DFT results

At the PET-OMat-S (machine-learned potential) level, a (11-20)-oriented surface of SnGe4C (P3m1) (film thickness 7.7 Å) shows a surface formation energy of 0.29 J m⁻². According to PBE0@PBE, GeSiO4 (P-421m) has a calculated band gap of 6.04 eV.